formula  symmetry  system  method  result
Y2GaBP4  #6  on the lattice of GaIn2BP4  DFT-r2SCAN  lowest optical phonon at the zone centre (negative if imaginary) 34.68 cm⁻¹
Ti2Ge3C5  #160  -  DFT-PBEsol  lowest optical phonon at the zone centre (negative if imaginary) 80.67 cm⁻¹; mean electronic relative permittivity 11.94; mean lattice thermal conductivity at 300 K 83.40 W/(m K); lattice thermal conductivity across the c axis at 300 K 107.2 W/(m K); mean lattice thermal conductivity at 300 K with a single isotope of each element 134.6 W/(m K); long-wavelength refractive index (mean over directions) 3.455
Pb4SnSTe4  R-3m  +1% biaxial strain in the (10-10) plane  PET-OMAD-S (machine-learned potential)  energy relative to the unstrained cell 0.927 meV/atom; mean in-plane stress, positive in tension 0.477 GPa
NiAsS4  C2/m  -  r²SCAN+rVV10  density of states within about 0.2 eV of the Fermi level 0.553 states/eV per atom